Q: What does PW6B95-D3(BJ)//ωB97X-D3(BJ) give for the initial complex of YCl₃ with Zn(C₂H₅)₂ on the gas-phase ligand-exchange pathway to Y(C₂H₅)Cl₂ + Zn(C₂H₅)Cl (singlet) (remark: not checked against measurements)?
A: The enthalpy at 298 K with respect to the infinitely separated reactants is -114.4 kJ/mol.